| crystal | system | theory | remark | result |
|---|---|---|---|---|
| SiGe:Sb (F-43m, N_Sb = 8.7×10²⁰ cm⁻³, 3.7% of Si sites) | ordered alloy, periodic dopants in charge state q = 0, undoped lattice parameters from r2SCAN, w/o SOC | LAK on r2SCAN geometries | not checked against measurements | shift of the valence band edge on doping (aligned at the host's cores) -0.044 eV; spectral weight kept by the valence band edge 99 %; share of the valence band edge on Sb 3.5 %; shift of the conduction band edge on doping (aligned at the host's cores) -0.063 eV; spectral weight kept by the conduction band edge 98 %; share of the conduction band edge on Sb 4.6 % |
| InP (F-43m) with Cd on 6.25% of the In sites (1.2×10²¹ cm⁻³) | periodic array of neutral dopants, at the undoped r2SCAN+rVV10 lattice, no spin-orbit coupling | TASK on r2SCAN geometries | not checked against measurements | shift of the valence band edge on doping (aligned at the host's cores) 0.138 eV; spectral weight kept by the valence band edge 96 %; share of the valence band edge on Cd 3.6 %; shift of the conduction band edge on doping (aligned at the host's cores) 0.120 eV; spectral weight kept by the conduction band edge 98 %; share of the conduction band edge on Cd 1.6 % |
| hexagonal ZnO (P63mc) with Nb substituting for 6.25% of the Zn atoms (2.6×10²¹ cm⁻³) | neutral dopants in a periodic supercell, undoped r2SCAN lattice parameters, without SOC | HSE06 on r2SCAN geometries | not checked against measurements | shift of the valence band edge on doping (aligned at the host's cores) -0.032 eV; spectral weight kept by the valence band edge 73 %; share of the valence band edge on Nb 0.1 %; spin splitting of the valence band edge (minority minus majority) 0.023 eV; shift of the conduction band edge on doping (aligned at the host's cores) -0.264 eV; spectral weight kept by the conduction band edge 94 % |
| 4H-SiC (P63mc) with P on 2.08% of the Si sites (1.0×10²¹ cm⁻³) | periodic array of neutral dopants, site beside 4 C (quasi-cubic), at the undoped r2SCAN lattice, site symmetry 3m, no spin-orbit coupling | TASK on r2SCAN geometries | not checked against measurements; another form is close in energy, and other methods may prefer it | shift of the valence band edge on doping (aligned at the host's cores) -0.036 eV; spectral weight kept by the valence band edge 99 %; share of the valence band edge on P 0.5 %; shift of the conduction band edge on doping (aligned at the host's cores) -0.065 eV; spectral weight kept by the conduction band edge 99 %; share of the conduction band edge on P 3.4 % |
| SiGe (F-43m) with a substitutional boron concentration of 1.5×10²¹ cm⁻³ (6.25% of the silicon sublattice) | ordered alloy, periodic dopants in charge state q = 0, undoped lattice parameters from r2SCAN, w/o SOC | LAK on r2SCAN geometries | not checked against measurements | shift of the valence band edge on doping (aligned at the host's cores) 0.141 eV; spectral weight kept by the valence band edge 99 %; share of the valence band edge on B 3.5 %; shift of the conduction band edge on doping (aligned at the host's cores) 0.121 eV; spectral weight kept by the conduction band edge 99 %; share of the conduction band edge on B 1.4 % |
| hexagonal ZnO (P63mc) with Ti substituting for 2.78% of the Zn atoms (1.2×10²¹ cm⁻³) | neutral dopants in a periodic supercell, undoped r2SCAN lattice parameters, without SOC | LAK on r2SCAN geometries | not checked against measurements | shift of the valence band edge on doping (aligned at the host's cores) -0.008 eV; spectral weight kept by the valence band edge 81 %; share of the valence band edge on Ti 0.1 %; shift of the conduction band edge on doping (aligned at the host's cores) -0.015 eV; spectral weight kept by the conduction band edge 98 %; share of the conduction band edge on Ti 0.9 % |
| 2H-MoSe2 (P63/mmc) with Nb on 3.12% of the Mo sites (5.0×10²⁰ cm⁻³) | bulk layered crystal, periodic array of neutral dopants, at the undoped r2SCAN+rVV10 lattice, no spin-orbit coupling | LAK on r2SCAN+rVV10 geometries | not checked against measurements | shift of the valence band edge on doping (aligned at the host's cores) 0.057 eV; spectral weight kept by the valence band edge 97 %; share of the valence band edge on Nb 2.8 %; shift of the conduction band edge on doping (aligned at the host's cores) 0.026 eV; spectral weight kept by the conduction band edge 98 %; share of the conduction band edge on Nb 0.6 % |
| In2O3 (Ia-3) with Lu on 6.25% of the In sites (1.9×10²¹ cm⁻³) | periodic array of neutral dopants, site beside 6 O, at the undoped r2SCAN lattice, site symmetry 2, no spin-orbit coupling | LAK on r2SCAN geometries | not checked against measurements; another form is close in energy, and other methods may prefer it | shift of the valence band edge on doping (aligned at the host's cores) -0.023 eV; spectral weight kept by the valence band edge 94 %; share of the valence band edge on Lu 0.2 %; shift of the conduction band edge on doping (aligned at the host's cores) 0.165 eV; spectral weight kept by the conduction band edge 97 %; share of the conduction band edge on Lu 2.0 % |
| SiGe:Al (F-43m, N_Al = 2.2×10²⁰ cm⁻³, 0.926% of Ge sites) | ordered alloy, periodic dopants in charge state q = 0, undoped lattice parameters from r2SCAN, w/o SOC | LAK on r2SCAN geometries | not checked against measurements | shift of the valence band edge on doping (aligned at the host's cores) 0.040 eV; spectral weight kept by the valence band edge 97 %; share of the valence band edge on Al 0.9 %; shift of the conduction band edge on doping (aligned at the host's cores) 0.016 eV; spectral weight kept by the conduction band edge 99 %; share of the conduction band edge on Al 0.2 % |
| SiGe:C (F-43m, N_C = 8.7×10²⁰ cm⁻³, 3.7% of Ge sites) | ordered alloy, periodic dopants in charge state q = 0, undoped lattice parameters from r2SCAN, w/o SOC | HSE06 on r2SCAN geometries | not checked against measurements | shift of the valence band edge on doping (aligned at the host's cores) -0.009 eV; spectral weight kept by the valence band edge 96 %; share of the valence band edge on C 1.1 %; shift of the conduction band edge on doping (aligned at the host's cores) -0.049 eV; spectral weight kept by the conduction band edge 89 %; share of the conduction band edge on C 2.9 % |
| Fd-3m Ge_(1−x)Si_x with x = 0.463% (2.0×10²⁰ substitutional Si atoms per cm³) | periodically repeated neutral dopants, lattice constants fixed at the undoped r2SCAN values, no SOC, L-point conduction band edge | r²SCAN | not checked against measurements | shift of the valence band edge on doping (aligned at the host's cores) -0.003 eV; spectral weight kept by the valence band edge 100 %; share of the valence band edge on Si 0.3 %; shift of the conduction band edge on doping (aligned at the host's cores) 0.001 eV; spectral weight kept by the conduction band edge 100 %; share of the conduction band edge on Si 0.4 % |
| SnO2 (P42/mnm) with Mo on 3.12% of the Sn sites (8.6×10²⁰ cm⁻³) | periodic array of neutral dopants, at the undoped r2SCAN lattice, no spin-orbit coupling | TASK on r2SCAN geometries | not checked against measurements | shift of the valence band edge on doping (aligned at the host's cores) 0.003 eV; spectral weight kept by the valence band edge 100 %; share of the valence band edge on Mo 0.0 %; spin splitting of the valence band edge (minority minus majority) -0.002 eV; shift of the conduction band edge on doping (aligned at the host's cores) 0.106 eV; spectral weight kept by the conduction band edge 97 % |
| V-doped 2H-MoS₂ (P63/mmc) with 4.17% of Mo sites substituted (7.7×10²⁰ cm⁻³) | layered bulk, neutral dopants in a periodic supercell, undoped r2SCAN+rVV10 lattice parameters, without SOC | LAK on r2SCAN+rVV10 geometries | not checked against measurements | shift of the valence band edge on doping (aligned at the host's cores) 0.093 eV; spectral weight kept by the valence band edge 96 %; share of the valence band edge on V 5.5 %; shift of the conduction band edge on doping (aligned at the host's cores) 0.040 eV; spectral weight kept by the conduction band edge 98 %; share of the conduction band edge on V 0.9 % |
| Ge (Fd-3m) with Al on 0.463% of the Ge sites (2.0×10²⁰ cm⁻³) | periodic array of neutral dopants, at the undoped r2SCAN lattice, no spin-orbit coupling, conduction band edge taken at L | TASK on r2SCAN geometries | not checked against measurements | shift of the valence band edge on doping (aligned at the host's cores) 0.028 eV; spectral weight kept by the valence band edge 99 %; share of the valence band edge on Al 0.4 %; shift of the conduction band edge on doping (aligned at the host's cores) 0.023 eV; spectral weight kept by the conduction band edge 99 %; share of the conduction band edge on Al 0.2 % |
| tetragonal SnO₂ (P42/mnm) with 4.17% of the Sn atoms replaced by Si (1.1×10²¹ cm⁻³) | neutral dopants in a periodic supercell, undoped r2SCAN lattice parameters, without SOC | r²SCAN | not checked against measurements | shift of the valence band edge on doping (aligned at the host's cores) 0.152 eV; spectral weight kept by the valence band edge 85 %; share of the valence band edge on Si 0.0 %; shift of the conduction band edge on doping (aligned at the host's cores) -0.045 eV; spectral weight kept by the conduction band edge 99 %; share of the conduction band edge on Si 1.4 % |
| C2/m β-Ga₂O₃ with 8.33% Ti-for-Ga substitution (3.2×10²¹ dopants per cm³) | neutral impurity under periodic boundary conditions, site surrounded by 6 O, cell held at the undoped r2SCAN lattice, without spin-orbit coupling | r²SCAN | not checked against measurements; dopant states pin the Fermi level, so the carrier count is an estimate | shift of the valence band edge on doping (aligned at the host's cores) -0.049 eV; spectral weight kept by the valence band edge 98 %; share of the valence band edge on Ti 0.2 %; spin splitting of the valence band edge (minority minus majority) -0.003 eV; shift of the conduction band edge on doping (aligned at the host's cores) 0.217 eV; spectral weight kept by the conduction band edge 66 % |
| P-4m2 phase of Si₃Ge with aluminum substituted for 6.25% of its germanium atoms (7.5×10²⁰ dopants per cm³) | ordered alloy, periodic dopants in charge state q = 0, undoped lattice parameters from r2SCAN, w/o SOC | r²SCAN | not checked against measurements | shift of the valence band edge on doping (aligned at the host's cores) 0.098 eV; spectral weight kept by the valence band edge 97 %; share of the valence band edge on Al 2.3 %; shift of the conduction band edge on doping (aligned at the host's cores) 0.075 eV; spectral weight kept by the conduction band edge 96 %; share of the conduction band edge on Al 1.3 % |
| InGaZnO₄ (space group R3m) with 6.25% Si substitution on the In sublattice (7.7×10²⁰ cm⁻³) | crystal with separate Ga and Zn layers, neutral dopants in a periodic supercell, undoped r2SCAN lattice parameters, without SOC | r²SCAN | not checked against measurements | shift of the valence band edge on doping (aligned at the host's cores) 0.010 eV; spectral weight kept by the valence band edge 97 %; share of the valence band edge on Si 0.0 %; shift of the conduction band edge on doping (aligned at the host's cores) -0.069 eV; spectral weight kept by the conduction band edge 99 %; share of the conduction band edge on Si 0.9 % |
| chlorine-doped 2H-MoSe₂ (P63/mmc) at a doping concentration of 2.0×10²¹ cm⁻³ (6.25% of Se sites) | layered bulk, neutral dopants in a periodic supercell, undoped r2SCAN+rVV10 lattice parameters, without SOC | HSE06 on r2SCAN+rVV10 geometries | not checked against measurements; its carriers are neither clearly free nor bound | shift of the valence band edge on doping (aligned at the host's cores) -0.075 eV; spectral weight kept by the valence band edge 96 %; share of the valence band edge on Cl 0.5 %; spin splitting of the valence band edge (minority minus majority) 0.129 eV |
| InAs:Ge (F-43m, N_Ge = 6.6×10²⁰ cm⁻³, 3.7% of In sites) | ordered doping with neutral centers, lattice parameters constrained to undoped r2SCAN+rVV10 values, excluding spin-orbit coupling | TASK on r2SCAN geometries | not checked against measurements; its carriers are neither clearly free nor bound | shift of the valence band edge on doping (aligned at the host's cores) -0.037 eV; spectral weight kept by the valence band edge 99 %; share of the valence band edge on Ge 0.3 % |
| 4H-SiC (space group P6₃mc) in which In replaces 2.08% of the C atoms (1.0×10²¹ cm⁻³) | dopants: neutral and periodic, site: hexagonal, neighbors: 4 Si, lattice: undoped r2SCAN, site symmetry: 3m, SOC: off | HSE06 on r2SCAN geometries | not checked against measurements; another form is close in energy, and other methods may prefer it | shift of the valence band edge on doping (aligned at the host's cores) -0.180 eV; spectral weight kept by the valence band edge 78 %; share of the valence band edge on In 1.3 %; spin splitting of the valence band edge (minority minus majority) 0.023 eV; shift of the conduction band edge on doping (aligned at the host's cores) 0.012 eV; spectral weight kept by the conduction band edge 93 % |
| 4H-SiC (P63mc) with Al on 6.25% of the Si sites (3.0×10²¹ cm⁻³) | periodic array of neutral dopants, site beside 4 C (hexagonal), at the undoped r2SCAN lattice, site symmetry 3m, no spin-orbit coupling | LAK on r2SCAN geometries | not checked against measurements; another form is close in energy, and other methods may prefer it | shift of the valence band edge on doping (aligned at the host's cores) 0.225 eV; spectral weight kept by the valence band edge 77 %; share of the valence band edge on Al 5.9 %; shift of the conduction band edge on doping (aligned at the host's cores) 0.130 eV; spectral weight kept by the conduction band edge 99 %; share of the conduction band edge on Al 1.7 % |
| SiGe:Sb (F-43m, N_Sb = 2.2×10²⁰ cm⁻³, 0.926% of Si sites) | ordered alloy, periodic dopants in charge state q = 0, undoped lattice parameters from r2SCAN, w/o SOC | r²SCAN | not checked against measurements | shift of the valence band edge on doping (aligned at the host's cores) -0.013 eV; spectral weight kept by the valence band edge 100 %; share of the valence band edge on Sb 0.7 %; shift of the conduction band edge on doping (aligned at the host's cores) -0.021 eV; spectral weight kept by the conduction band edge 99 %; share of the conduction band edge on Sb 1.7 % |
| InP:Se (F-43m, N_Se = 7.3×10²⁰ cm⁻³, 3.7% of P sites) | ordered doping with neutral centers, lattice parameters constrained to undoped r2SCAN+rVV10 values, excluding spin-orbit coupling | TASK on r2SCAN geometries | not checked against measurements | shift of the valence band edge on doping (aligned at the host's cores) -0.064 eV; spectral weight kept by the valence band edge 98 %; share of the valence band edge on Se 1.5 %; shift of the conduction band edge on doping (aligned at the host's cores) -0.125 eV; spectral weight kept by the conduction band edge 94 %; share of the conduction band edge on Se 3.0 % |